AuNa (Cmcm) / r²SCAN / volume 20.1 Å³ per atom
Cl₆KNa₂Y (R3) / r²SCAN (remark: doubtful) / electron effective mass 5.76 electron masses
Pd₂Ta₃ (I4/mmm), under biaxial strain of +2% in the (001) plane, other dimensions fixed / r²SCAN / mean distance to the nearest neighbour 2.779 Å / shortest distance from Ta to its first shell of neighbours 2.749 Å / longest distance from Ta to its first shell of neighbours 3.350 Å
CuGaMgPd (F4̄3m) / DFT-LDA / volume 13.8 Å³ per atom